First-principles data

hybrid DFT (HSE06) run on TaVB3 (Cmcm) finished: density of electronic states g(E) within roughly 0.4 eV on either side of the Fermi level = 0.255 states/eV per atom
r2SCAN+rVV10 run on MnCr2TeO8 (100) (Cmmm), slab thickness = 9.5 Å (remark: not the ground state) finished: density of electronic states g(E) within roughly 0.2 eV on either side of the Fermi level = 0.228 states/eV per atom, spin polarisation of the electronic states near the Fermi level = 100 %, highest spin magnetic moment among all atomic sites = 2.804 μB
HSEsol run on Y2ScGa2 (P4/mbm), Lu substitutional on Y (Lu(Y)), 1 in every 12 substituted finished: density of electronic states g(E) within roughly 0.4 eV on either side of the Fermi level = 0.661 states/eV per atom
MS-PBEl run on TiWB2 (010) (Pmc2_1), slab thickness = 4.5 Å finished: density of electronic states g(E) within roughly 0.2 eV on either side of the Fermi level = 0.463 states/eV per atom
DFT (r2SCAN) run on Au8Ag3In2 (Cmmm) finished: volume per atom = 20.0 Å³/atom
DFT-PBEsol run on tin carbide (SnC) (C2/m) finished: volume per atom = 16.4 Å³/atom
HSEsol run on MnFePtNi3 (P4mm) finished: magnetic moment per atom = 1.64 μB per atom
DFT (LDA) run on Mg2Sc3Ag (P4/mmm), neutral interstitial H atom (H(i)), simulation box of 24 atoms finished: density of electronic states g(E) within roughly 0.4 eV on either side of the Fermi level = 1.069 states/eV per atom
DFT-PBEsol run on Ir2CoPtGe4Si4 (P2/m) finished: formation enthalpy = -0.37 eV atom⁻¹
hybrid DFT (HSE06) run on Au2InSn3 (P-6m2), Al substituting for Sn (site 4 of 4), 1 in 18 (remark: doubtful: it includes the strain energy of another functional's geometry) finished: substitution energy = -0.08 eV
HISS run on PbSn4S5 (100) (I4), slab thickness = 4.6 Å (remark: doubtful: the cells may differ in a second way, such as a distortion that only some of them made, so their differences needn't come from the stated change) finished: calculated electronic band gap = 1.17 eV
N12 run on Fe2CoAl4 (I4/mmm), neutral Co vacancy, 28-atom cell (remark: doubtful: the average over energy may be far from the value at the Fermi level itself, and can even change the other way) finished: density of electronic states g(E) within roughly 0.4 eV on either side of the Fermi level = 0.731 states/eV per atom
optB88-vdW run on RbAuC2 (P4/mmm) (remark: doubtful: it includes the strain energy of another functional's geometry) finished: formation enthalpy = 0.09 eV atom⁻¹
DFT-PBEsol run on trirutile LiNbWO6 finished: calculated electronic band gap = 2.45 eV
DFT-PBEsol run on Zr2PdCu3In2 (P-4m2), Sn substitutional on In (Sn(In)), 1 in every 8 substituted finished: substitution energy = -0.04 eV
DFT (r2SCAN) run on Cs2ZrCl4Br2 (C2/m), neutral vacant Br site (Va(Br)), 36-atom supercell, elemental reference states finished: formation enthalpy = 3.50 eV
N12 run on ferric vanadate (FeVO4) (Pnc2) (remark: not the ground state) finished: calculated HOMO-LUMO energy gap ΔE_HL = 0.000 eV
hybrid DFT (HSE06) run on Mn2AuC (P6_3/mmc), neutral interstitial N atom (N(i)), 32-atom supercell, elemental reference states (remark: doubtful: it includes the strain energy of another functional's geometry) finished: formation enthalpy = 3.52 eV
DFT-PBEsol run on Ca4Pt3Ag (10-10) (R-3m), slab thickness = 4.3 Å finished: surface energy = 0.92 J/m²
DFT (r2SCAN) run on BaSr2Hf3O9 (P4/mmm) finished: lattice constant a = 4.138 Å, c-axis length = 12.41 Å
hybrid DFT (HSE06) run on YAgSnTe3 (P21/m), (100) surface, 8.5 Å film finished: calculated electronic band gap = 1.04 eV
hybrid DFT (HSE06) run on alpha-magnesium sesquicarbide (001), slab thickness = 5.6 Å finished: IP = 3.78 eV
r2SCAN+D3(BJ) run on In2SeS (P6_3mc), freestanding sheet, 4L finished: CBM effective mass = 0.19 m₀
DFT (r2SCAN) run on YSc2Al6 (10-10) (P6/mmm), slab thickness = 6.7 Å finished: surface energy = 1.38 J/m²